Calculated properties

r2SCAN+rVV10 run on NiAs-type AlP (#194) finished: density = 3.02 g/cm³, energy above competing phases = 282 meV/atom, cohesive energy = 4.09 eV/atom, states at Fermi level = 0.10 per eV per atom [experiment: AlP (F-43m): cohesive energy 198 kcal/mol; AlP (cubic, F-43m): density 2.4 g/cm³ (300 K)]
r2SCAN+rVV10 run on Fe2CH4S3 (#63) finished: density = 2.44 g/cm³, energy above competing phases = 93 meV/atom, cohesive energy = 3.93 eV/atom
HSE run on WN2 (P-6m2) finished: bulk modulus in HSE06 = 398 GPa, shear modulus in HSE06 = 259 GPa, Young's modulus in HSE06 = 639 GPa
r²SCAN run on tungsten iron silicide WFeSi (#62) finished: energy of formation = -0.2 eV per atom
r²SCAN run on Mo3BN5 (#1) (remark: the magnetic order is undecided) finished: largest atomic moment = 0.60 μB, magnetisation = 0.05 T, size of the spin polarisation at Fermi level = 57 %
r²SCAN run on strontium lanthanum silicide Sr2LaSi (#14) (remark: the magnetic order is undecided) finished: net moment = 0.1 μB per atom
r2SCAN+U run on Zn2GaMoO5 (P3m1) finished: bulk modulus = 179 GPa
r2SCAN+rVV10 run on nickel zirconium selenide NiZrSe5 (#31) finished: density = 6.02 g/cm³, energy above competing phases = 40 meV/atom, cohesive energy = 4.30 eV/atom, states at Fermi level = 0.05 per eV per atom
r²SCAN run on barium palladium silicide BaPd3Si5 (#11) finished: net moment = 0.0 μB per atom
r²SCAN run on strontium cobalt molybdenum nitride SrCoMoN3 (#9) finished: density = 5.67 g/cm³, energy above competing phases = 104 meV/atom, cohesive energy = 4.99 eV/atom
r²SCAN run on sodium beryllium oxide Na2BeO2 (#12) finished: energy of formation = -2.0 eV per atom
B3LYP run on monoclinic ZnWO4 finished: theoretical band gap = 4.7 eV
r2SCAN+DMFT on the frontier bands at 600 K with U = 2.8 eV, paramagnetic run on LiBa3RuNb4O15 (#26), u: 2.8, bands: r2scan, kelvin: 600 finished: paramagnet's gap by DMFT on the frontier bands = 0.0 eV, paramagnet's lasting local moment along one axis by DMFT on the frontier bands = 0.5 μB
r2SCAN+rVV10 run on copper cobalt selenide Cu2CoSe3 (#194) finished: net moment = 0.0 μB per atom
r²SCAN run on yttrium molybdenum nitride YMo2N3 (#65) finished: theoretical band gap = 0.0 eV
r²SCAN run on intermetallic Fe2Pd3CuAl6 (#164) finished: bulk modulus = 149 GPa